* silicon carbide (SiC), V_Si-mediated Te_Si diffusion, 4H, charge state -2: HSE06 (remark: this method missed its lab check) migration energy within the (0 0 1) plane 4.61 eV
* InAl7N8 (Cm), interstitial H: r2SCAN with HSE06 band edges (1+/1−) charge transition level above the VBM 3.22 eV, (1+/1−) charge transition level below the CBM 1.31 eV
* carbon (C), K_i migration, diamond-cubic, charge state +1: RPA+ on HSE06's orbitals (remark: r2SCAN's value in the smaller cell, where this and the later corrections are taken, differs from the larger cell's by 0.26 eV; The program warned of close_contact and gap_may_close) migration energy barrier for 3D percolation 2.45 eV
* SrZrF6 (Cmme), Zr on Sr's site: r2SCAN with HSE06 band edges (remark: further charges may be stable) (2+/1+) charge transition level above the VBM 6.22 eV, (2+/1+) charge transition level below the CBM 2.50 eV, (1+/0) charge transition level above the VBM 7.04 eV, (1+/0) charge transition level below the CBM 1.68 eV
* c-silicon, aluminum–germanium defect pair (AlSi–GeSi): HSE06 binding energy E_b for E_F at the VBM (positive = bound) 0.05 eV, binding energy E_b for E_F at midgap (positive = bound) 0.05 eV, binding energy E_b for E_F at the CBM (positive = bound) 0.05 eV, binding energy E_b for neutral defects (positive = bound) 0.05 eV
* intermetallic CoNi7(10-10) slab (P-6m2), top layer CoNi, then 2 Ni: r²SCAN work function Φ 4.80 eV
* inverse spinel magnesium gallate (Imma), missing oxygen atom (VO), 8i site at (0.24, 0.25, 0.0): r2SCAN with HSE06 band edges (remark: further charges may be stable) (2+/1+) charge transition level above the VBM 2.89 eV, (2+/1+) charge transition level below the CBM 1.66 eV, (1+/0) charge transition level above the VBM 2.97 eV, (1+/0) charge transition level below the CBM 1.58 eV
* TixHf1−xCuSn (x = 0.75) (P63mc), statistically disordered mixed crystal: r²SCAN atomic volume 17.3 Å^3/atom
* Ca3AlSb3 (calcium aluminum antimonide) (Pnma), (101) face, top layer a half layer of Ca2Sb2, then Ca: r2SCAN+rVV10 offset of occupied surface levels above the VB edge 0.11 eV, scalar surface stress ½ Tr f (positive if tensile) 0.2 N/m
* intermetallic Sr2Al(001) slab (C2/m), top layer Sr, then Sr and Al: r²SCAN work function Φ 2.52 eV
* Ba(ClO3)2·H2O (C2/c), nitrogen atom occupying an oxygen lattice site (NO), frac. coords [0.12, 0.36, 0.12], Wyckoff symbol 8f: HSE06 (1+/0) charge transition level above the VBM 1.25 eV, (1+/0) charge transition level below the CBM 5.85 eV, (0/1−) charge transition level above the VBM 2.98 eV, (0/1−) charge transition level below the CBM 4.12 eV
* Tl3BSe3 (P21/m), interstitial H: r2SCAN+rVV10 with HSE06 band edges (1+/1−) charge transition level above the VBM 0.34 eV, (1+/1−) charge transition level below the CBM 0.89 eV
* alpha-silver antimony sulfide (C2/c), sulfur self-interstitial (S_i), under the most favorable growth conditions for the defect: r2SCAN with HSE06 band edges ΔH_f (E_F = E_VBM + E_g/2) 0.90 eV
* Cu2ZnSnSe3S (P1), manganese atom occupying a tin lattice site (MnSn): r2SCAN with HSE06 band edges (remark: further charges may be stable) (1−/2−) charge transition level above the VBM 0.42 eV, (1−/2−) charge transition level below the CBM 0.49 eV
* Ba2BiSbO6 (C2/m), antimony-on-bismuth antisite (SbBi): r2SCAN with HSE06 band edges (remark: further charges may be stable) full width at half maximum of the emission band at 300 K for electron capture at charge +1 0.54 eV
* GdCu2O4 (C2/c), (111) surface, ending in Cu over O, from the bulk band edges: HSE06 electron affinity (EA) 4.01 eV